First-principles data

5-layer stack of BN in Ab Ca Ac Ba Ab stacking, site order: bottom to top, uppercase = anion
functional: r2SCAN+rVV10
remark: not checked against measurements
⟨φ⟩_2 − ⟨φ⟩_1 (layer averages of the electrostatic potential at the atoms, numbered from the lowest layer): -91.2 mV
interlayer charge transfer (electrons moving from layer 1 up to layer 2): 2.97 ×10¹² cm⁻²
⟨φ⟩_3 − ⟨φ⟩_2 (layer averages of the electrostatic potential at the atoms, numbered from the lowest layer): -2.8 mV
interlayer charge transfer (electrons moving from layer 2 up to layer 3): -0.02 ×10¹² cm⁻²
⟨φ⟩_4 − ⟨φ⟩_3 (layer averages of the electrostatic potential at the atoms, numbered from the lowest layer): -122.5 mV
interlayer charge transfer (electrons moving from layer 3 up to layer 4): 3.25 ×10¹² cm⁻²

4-layer WSe₂ with AbA BaB AcA CaC stacking, site order: bottom to top, uppercase = anion
functional: rev-vdW-DF2 with spin-orbit coupling
remark: not checked against measurements
⟨φ⟩_2 − ⟨φ⟩_1 (layer averages of the electrostatic potential at the atoms, numbered from the lowest layer): 8.8 mV
⟨φ⟩_3 − ⟨φ⟩_2 (layer averages of the electrostatic potential at the atoms, numbered from the lowest layer): -51.2 mV
⟨φ⟩_4 − ⟨φ⟩_3 (layer averages of the electrostatic potential at the atoms, numbered from the lowest layer): -10.7 mV

a 5-layer stack of MoS2 in AbA BcB CaC AbA BaB stacking, sites lettered from the bottom, anions in capitals
functional: rev-vdW-DF2 with spin-orbit coupling
remark: not checked against measurements
⟨φ⟩_2 − ⟨φ⟩_1 (layer averages of the electrostatic potential at the atoms, numbered from the lowest layer): -52.8 mV
⟨φ⟩_3 − ⟨φ⟩_2 (layer averages of the electrostatic potential at the atoms, numbered from the lowest layer): -62.9 mV
⟨φ⟩_4 − ⟨φ⟩_3 (layer averages of the electrostatic potential at the atoms, numbered from the lowest layer): -63.3 mV
⟨φ⟩_5 − ⟨φ⟩_4 (layer averages of the electrostatic potential at the atoms, numbered from the lowest layer): -10.3 mV

5-layer stack of WS2 in AbA BcB CaC AcA BaB stacking, site order: bottom to top, uppercase = anion
functional: r2SCAN+rVV10
remark: not checked against measurements
⟨φ⟩_2 − ⟨φ⟩_1 (layer averages of the electrostatic potential at the atoms, numbered from the lowest layer): -46.7 mV
interlayer charge transfer (electrons moving from layer 1 up to layer 2): 1.65 ×10¹² cm⁻²
⟨φ⟩_3 − ⟨φ⟩_2 (layer averages of the electrostatic potential at the atoms, numbered from the lowest layer): -55.2 mV
interlayer charge transfer (electrons moving from layer 2 up to layer 3): 1.70 ×10¹² cm⁻²
⟨φ⟩_4 − ⟨φ⟩_3 (layer averages of the electrostatic potential at the atoms, numbered from the lowest layer): -0.3 mV
interlayer charge transfer (electrons moving from layer 3 up to layer 4): 0.00 ×10¹² cm⁻²